Simulation summary

Task: estimate the HSE06 result for S on N's site in wurtzite AlN (space group P63mc) (charge 0, spin 1/2, about Cs symmetry, nucleus: N with 4 Al at 1.88 to 1.89 Å, 1.89 Å from the atom with the most spin).
Answer: isotropic ¹⁴N hyperfine coupling a 25.1 MHz, axial ¹⁴N hyperfine coupling b (A∥ = a + 2b) 1.22 MHz, quadrupole coupling eQVzz/h of ¹⁴N -0.36 MHz, field-gradient asymmetry η 0.02, net spin on the atom (in its Voronoi cell) 0.037 electrons and net s spin on the atom (in its PAW sphere) 0.008 electrons

Task: estimate the DD-PBE0 on HSE06 geometries result for Ru on Ga's site in wurtzite GaN (space group P63mc) (charge +2, spin 1/2, about Cs symmetry, nucleus: N with 1 Ru at 1.88 Å and 3 Ga at 2.02 to 2.07 Å, 1.88 Å from the atom with the most spin).
Answer: isotropic ¹⁴N hyperfine coupling a 0.33 MHz, axial ¹⁴N hyperfine coupling b (A∥ = a + 2b) 4.10 MHz, quadrupole coupling eQVzz/h of ¹⁴N 1.30 MHz and net spin on the atom (in its Voronoi cell) 0.062 electrons

Q: What does HSE06 give for Ga on In's site next to N on O's site in bixbyite In2O3 (space group Ia-3) (charge +3, spin 1, on the In site with 6 O at a mean 2.19 Å, about C1 symmetry, nucleus: N with 1 O at 1.25 Å and 1 Ga at 2.06 Å, part of the defect and with the most spin) (remark: the ground state is unsure)?
A: The isotropic ¹⁴N hyperfine coupling a is 19.0 MHz, the axial ¹⁴N hyperfine coupling b (A∥ = a + 2b) is -16.3 MHz, the quadrupole coupling eQVzz/h of ¹⁴N is 1.80 MHz, the field-gradient asymmetry η is 0.51, the net spin on the atom (in its Voronoi cell) is 1.161 electrons and the net s spin on the atom (in its PAW sphere) is 0.027 electrons.

Task: estimate the PBEsol on HSE06 geometries result for C on B's site next to Mg on B's site in h-BN (space group P63/mmc) (at the measured lattice, charge -1, spin 1/2, about C1 symmetry, nucleus: N with 1 C at 1.43 Å and 2 B at 1.44 to 1.51 Å, 1.43 Å from the atom with the most spin) (remark: this charge is never the stable one).
Answer: isotropic ¹⁴N hyperfine coupling a -3.64 MHz, axial ¹⁴N hyperfine coupling b (A∥ = a + 2b) 0.47 MHz, quadrupole coupling eQVzz/h of ¹⁴N 2.22 MHz and net spin on the atom (in its Voronoi cell) 0.017 electrons

Q: What does HSE06 give for Ag on Si's site in beta-Si3N4 (space group P63/m) (charge +1, spin 2, about Cs symmetry, nucleus: N with 2 Si at 1.71 Å and 1 Ag at 2.05 Å, 3.08 Å from the atom with the most spin) (remark: the ground state is unsure)?
A: The isotropic ¹⁴N hyperfine coupling a is 6.79 MHz, the axial ¹⁴N hyperfine coupling b (A∥ = a + 2b) is 6.10 MHz, the quadrupole coupling eQVzz/h of ¹⁴N is 3.41 MHz, the field-gradient asymmetry η is 0.71, the net spin on the atom (in its Voronoi cell) is 0.545 electrons and the net s spin on the atom (in its PAW sphere) is 0.017 electrons.

Task: estimate the HSE06 result for N on O's site next to Ta on Hf's site in HfZrO4 (space group Pc) (polar orthorhombic phase, Hf and Zr in alternate (001) planes, charge -1, spin 1/2, on the O site with 2 Hf and 2 Zr at a mean 2.19 Å, about C1 symmetry, nucleus: N with 1 Ta at 2.03 Å, 2 Zr at 2.09 to 2.19 Å and 1 Hf at 2.21 Å, part of the defect, 2.03 Å from the atom with the most spin).
Answer: isotropic ¹⁴N hyperfine coupling a -2.30 MHz, axial ¹⁴N hyperfine coupling b (A∥ = a + 2b) 1.08 MHz, quadrupole coupling eQVzz/h of ¹⁴N 0.87 MHz, field-gradient asymmetry η 0.66, net spin on the atom (in its Voronoi cell) 0.018 electrons and net s spin on the atom (in its PAW sphere) -0.001 electrons

Task: estimate the DD-PBE0 on HSE06 geometries result for the Y-N pair (Y_Ge–N_O) in α-quartz GeO2 (charge 0, spin 1, about C1 symmetry, nucleus: N with 1 Ge at 1.87 Å and 1 Y at 2.56 Å, part of the defect and with the most spin).
Answer: isotropic ¹⁴N hyperfine coupling a 19.3 MHz, axial ¹⁴N hyperfine coupling b (A∥ = a + 2b) -22.3 MHz, quadrupole coupling eQVzz/h of ¹⁴N -3.80 MHz and net spin on the atom (in its Voronoi cell) 1.889 electrons

Q: What does DD-PBE0 on HSE06 geometries give for the vacancy-N pair (V_P–N_P) in zinc-blende InP (charge 0, spin 1/2, about C1 symmetry, nucleus: N with 4 In at 2.22 to 2.25 Å, part of the defect, 2.25 Å from the atom with the most spin) (remark: this charge is never the stable one)?
A: The isotropic ¹⁴N hyperfine coupling a is 47.8 MHz, the axial ¹⁴N hyperfine coupling b (A∥ = a + 2b) is 3.28 MHz, the quadrupole coupling eQVzz/h of ¹⁴N is -0.44 MHz and the net spin on the atom (in its Voronoi cell) is 0.091 electrons.

Task: estimate the DD-PBE0 on HSE06 geometries result for the Na-N pair (Na_Mg–N_O) in MgO (space group No. 225) (charge +1, spin 1/2, about Cs symmetry, nucleus: N with 1 O at 1.46 Å, 4 Mg at 1.96 to 2.38 Å and 1 Na at 2.70 Å, part of the defect and with the most spin) (remark: this charge is never the stable one).
Answer: isotropic ¹⁴N hyperfine coupling a 24.7 MHz, axial ¹⁴N hyperfine coupling b (A∥ = a + 2b) 39.4 MHz, quadrupole coupling eQVzz/h of ¹⁴N -9.24 MHz and net spin on the atom (in its Voronoi cell) 0.758 electrons

Q: What does PBEsol on HSE06 geometries give for the N-Mg pair (N_C–Mg_C) in C (space group No. 227) (charge 0, spin 1/2, about Cs symmetry, nucleus: N with 3 C at 1.48 Å and 1 Mg at 1.80 Å, part of the defect, 3.04 Å from the atom with the most spin) (remark: not a gapped ground state in this method)?
A: The isotropic ¹⁴N hyperfine coupling a is -1.06 MHz, the axial ¹⁴N hyperfine coupling b (A∥ = a + 2b) is 0.07 MHz, the quadrupole coupling eQVzz/h of ¹⁴N is -6.79 MHz and the net spin on the atom (in its Voronoi cell) is 0.001 electrons.

Task: estimate the HSE06 result for N on O's site next to Sc on Hf's site in HfO2 (space group Pca21) (charge +3, spin 1/2, on the O site with 3 Hf at a mean 2.10 Å, about C1 symmetry, nucleus: N with 2 O at 1.34 to 1.35 Å, 1 Sc at 2.29 Å and 1 Hf at 2.30 Å, part of the defect and with the most spin) (remark: the electron may be partly the host's own).
Answer: isotropic ¹⁴N hyperfine coupling a 32.8 MHz, axial ¹⁴N hyperfine coupling b (A∥ = a + 2b) 35.1 MHz, quadrupole coupling eQVzz/h of ¹⁴N 4.62 MHz, field-gradient asymmetry η 0.30, net spin on the atom (in its Voronoi cell) 0.572 electrons and net s spin on the atom (in its PAW sphere) 0.018 electrons

Q: What does DD-PBE0 on HSE06 geometries give for the N-Mg pair (N_O–Mg_Zr) in monoclinic ZrO2 (space group No. 14) (charge 0, spin 1/2, on the O site with 3 Zr at a mean 2.09 Å, about C1 symmetry, nucleus: N with 1 O at 1.37 Å, 2 Zr at 2.24 to 2.26 Å and 1 Mg at 2.39 Å, part of the defect and with the most spin)?
A: The isotropic ¹⁴N hyperfine coupling a is 27.1 MHz, the axial ¹⁴N hyperfine coupling b (A∥ = a + 2b) is 35.8 MHz, the quadrupole coupling eQVzz/h of ¹⁴N is -6.45 MHz and the net spin on the atom (in its Voronoi cell) is 0.697 electrons.